Computed values

Task: estimate the DFT (PBEsol) result for NTaW(11-20) surface [P3m1] (4.6 Å thin film).
Answer: work function 3.87 eV

Task: estimate the HSE06 hybrid DFT result for a (100)-oriented film of CoIr3 (thickness of about 8 Å, with substitution of the outermost Co by Ni) (remark: doubtful).
Answer: work function 5.22 eV